formula & case & functional & remark & log₁₀ of uptake rate on TiSi2(001) over SiO2 (lower limit, 150 °C) & log₁₀ of uptake rate on TiSi2(001) over SiO2 (lower limit, 250 °C) & log₁₀ of uptake rate on TiSi2(001) over SiO2 (lower limit, 350 °C) & upper bound of the log10 uptake-rate ratio of TiSi2(001) to SiO2 at 150 °C & upper bound of the log10 uptake-rate ratio of TiSi2(001) to SiO2 at 250 °C & upper bound of the log10 uptake-rate ratio of TiSi2(001) to SiO2 at 350 °C \\
\hline
bare TiSi2(001) (C54 phase) vs OH-terminated amorphous SiO2 (4.1 groups/nm²) & initial uptake of HfCl4 after the inhibitor ethanol (100 Pa; a layer with a one-molecule gap in each cell wherever it stays), precursor pressure of 10 Pa & transition-state theory on r2SCAN+rVV10 (no better than guessing on published processes) & this method missed its lab check on sticking probabilities; first steps on ideal surfaces, not a film's selectivity; one patch of a glass that a learned potential made; the limits are for a further step that takes 1 s or no time; the slab has a lower form; this approach missed its lab check on selectivity; uptake on TiSi2(001) is rough & -4.4 & -7.0 & -8.6 & 0.0 & 0.0 & 0.0 \\